{"formula": "amorphous SiO2 with 4.1 OH per nm²", "case": "reaction O-H* + O-Hf(NEtMe)3* → (O)2Hf(NEtMe)2* + HNEtMe (later ligand exchange; following O-H* + Hf(NEtMe)4 → O-Hf(NEtMe)3* + HNEtMe; the grafted Hf is bonded to one O of the surface), 1.45 nm² cell", "xc": "r2SCAN+rVV10", "remark": "one patch of a glass that a learned potential made", "H-N distance at the transition state (a bond that the reaction forms) [Å]": 1.28, "Hf-O distance at the transition state (a bond that the reaction forms) [Å]": 3.16, "O-H distance at the transition state (a bond that the reaction breaks) [Å]": 1.20, "Hf-N distance at the transition state (a bond that the reaction breaks) [Å]": 2.14, "lower bound on the transition state's imaginary frequency [cm-1]": 569}
{"formula": "gas-phase reaction SiF3(NEtMe) → SiF2(NEtMe) + F", "xc": "ωB97M-V//PBE0-D3(BJ)", "bond dissociation enthalpy at 298 K [kJ/mol]": 679.7, "Gibbs energy of reaction at 298 K and 1 bar [kJ/mol]": 636, "Gibbs energy of reaction at 500 K and 1 bar [kJ/mol]": 606, "Gibbs energy of reaction at 700 K and 1 bar [kJ/mol]": 576}